Simulation summary

When the reaction BHI* → BH* + I* on Mo(110) is calculated with harmonic transition-state theory on rev-vdW-DF2 (remark: this method missed its lab check on barriers; no saddle, as the path falls straight to the products), the log10 k_f(200 °C) in s⁻¹ is 12.2, the log10 k_f(300 °C) in s⁻¹ is 12.2, the log10 k_f(400 °C) in s⁻¹ is 12.2 and the log10(k_rev/s⁻¹) at 300 °C, per site at unit coverages is 3.3.
We ran harmonic transition-state theory on optB88-vdW//rev-vdW-DF2 on Ru(CH2CHCHCH)(CO)3* → Ru(CO)3* + CH2CHCHCH* on Ru(0001) (remark: the same calculation in rev-vdW-DF2 missed its lab check on barriers; the barrier may be far too high, as the path may not begin at the reactant's lowest pose) and found that its log10 k_f(200 °C) in s⁻¹ is 8.3, its log10 k_f(300 °C) in s⁻¹ is 9.4, its log10 k_f(400 °C) in s⁻¹ is 10.1 and its log10(k_rev/s⁻¹) at 300 °C, per site at unit coverages is 8.5.